TiPt2S2Se4 [P-3m1], neutral Ti monovacancy (V_Ti), 36-atom supercell, referenced to the pure elements
functional: HSE06+D3(BJ)
remark: doubtful: it includes the strain energy of another functional's geometry
E_form: 8.29 eV

CaH2O2 [P-3m1], neutral O interstitial, 45-atom cell, from the pure elements
functional: MS0
remark: doubtful: it includes the strain energy of another functional's geometry
E_form: 0.87 eV